DFT results

We ran DFT-r2SCAN on interstitial H near the interface of SiO2 on the polar faces of 4H-SiC (model 3) (5.0 Å into the amorphous SiO2 from interface 1, the Si face, (0001), of 4H-SiC against SiO2, bonded to 1 O at charge +1, bonded to 1 Si at charge -1) (remark: one site in one model; the same calculation in HSE06 missed its lab check) and found that its defect level (+1/-1) above E_V of 4H-SiC is 1.57 eV.